Computed values

Sc₂N [R3̄m, rhombohedral] was studied in mBEEF, where its formation energy equals -1.35 eV atom⁻¹.

CuSc₂La [P4mm, tetragonal] was studied in r2SCAN, where its formation energy equals -0.03 eV atom⁻¹.

Within r2SCAN+rVV10, Zn₂CaCs₂Se₃S [Cm, monoclinic] is found to have a formation energy of -1.44 eV atom⁻¹.

Within PBEsol, BiSnAu [F4̄3m, cubic] is found to have a formation energy of -0.09 eV atom⁻¹.

Within PBEsol, Nb₂InScS₈ [P2, monoclinic] is found to have a formation energy of -0.95 eV atom⁻¹.

Mo₃HfC₂N₂ [P3̄m1, trigonal] was studied in PBEsol, where its formation energy equals -0.46 eV atom⁻¹.

Within LDA, Mg₂GeO₄ [Cmc2₁, orthorhombic] (remark: doubtful: it includes the strain energy of another functional's geometry) is found to have a formation energy of -2.66 eV atom⁻¹.

Within PET-OMat-S (machine-learned potential), In₂AuPd [P4/mmm, tetragonal] is found to have a formation energy of -0.30 eV atom⁻¹.

Within MACE-MPA-0 (machine-learned potential), Zn₄Ni₂Mn [R3̄m, rhombohedral] is found to have a formation energy of -0.14 eV atom⁻¹.

Within LDA, GaIn₃Mg₂O₈ [R3̄m, rhombohedral] (remark: doubtful: it includes the strain energy of another functional's geometry) is found to have a formation energy of -2.28 eV atom⁻¹.

PbPtMg₂Sr [I4mm, tetragonal] was studied in MACE-MPA-0 (machine-learned potential) (remark: doubtful: it relaxed to a cell whose proportions differ from the given one's by over 8%), where its formation energy equals -0.55 eV atom⁻¹.

CdMgSe₂ [Pmn2₁, orthorhombic] was studied in r2SCAN, where its formation energy equals -1.03 eV atom⁻¹.

Within r2SCAN, Cd₂PbSTe₂ [P3m1, trigonal] is found to have a formation energy of -0.53 eV atom⁻¹.

Within BEEF-vdW, PbMg2ZnSe4 [Pm] is found to have a formation energy of -0.87 eV atom⁻¹.

Zn₂AlSrSi₂ [P3̄m1, trigonal] was studied in optB86b-vdW, where its formation energy equals -0.16 eV atom⁻¹.

NaPN₂ [Fd3̄m, cubic] was studied in RPA@r2SCAN (remark: doubtful: it includes the strain energy of another functional's geometry), where its formation energy equals -0.36 eV atom⁻¹.

Within HSE06, Ti₂CaN₃ [Immm, orthorhombic] is found to have a formation energy of -1.57 eV atom⁻¹.

Within RPA@r2SCAN, PtNaRbH₂ [R3m, rhombohedral] is found to have a formation energy of -0.26 eV atom⁻¹.

MgYB₄ [P6/mmm, hexagonal] (SL with (m, n) = (1, 1)) was studied in r2SCAN+SOC, where its formation energy equals -0.37 eV atom⁻¹.

Within r2SCAN, ZnCN₂ [I4̄m2, tetragonal] is found to have a formation energy of -0.17 eV atom⁻¹.

Within PBEsol, Cu₃Ru [P6̄m2, hexagonal] is found to have a formation energy of 0.18 eV atom⁻¹.

TaWMoAs3 [R3] was studied in RPA@r2SCAN, where its formation energy equals -0.27 eV atom⁻¹.

Within LDA, InCd₂Ca [Fm3̄m, cubic] (remark: doubtful: it includes the strain energy of another functional's geometry) is found to have a formation energy of -0.31 eV atom⁻¹.

YSc2Rh3 [P4/mmm] was studied in SCAN, where its formation energy equals -1.05 eV atom⁻¹.

Within PBEsol, GaAuYLi [F4̄3m, cubic] is found to have a formation energy of -0.59 eV atom⁻¹.

W₂TaS₄ [C2/m, monoclinic] was studied in optB88-vdW (remark: doubtful: it includes the strain energy of another functional's geometry), where its formation energy equals -0.72 eV atom⁻¹.

Within PET-MAD-S 1.6 (machine-learned potential), IrNaAgKH₆ [F4̄3m, cubic] is found to have a formation energy of -0.19 eV atom⁻¹.

MnFe2Co3 [P2/m] was studied in PET-OMat-S (machine-learned potential), where its formation energy equals 0.05 eV atom⁻¹.

InCu₂Pd₃ [P6̄m2, hexagonal] was studied in PET-OMat-S (machine-learned potential), where its formation energy equals 0.08 eV atom⁻¹.

TlYGeI₆ [P312, trigonal] was studied in PET-OMat-S (machine-learned potential), where its formation energy equals -1.04 eV atom⁻¹.

VZr₃C₄ [Cmmm, orthorhombic] was studied in r2SCAN, where its formation energy equals -0.83 eV atom⁻¹.

Al₄AgNi₂Rh [P4/mmm, tetragonal] was studied in r2SCAN, where its formation energy equals -0.56 eV atom⁻¹.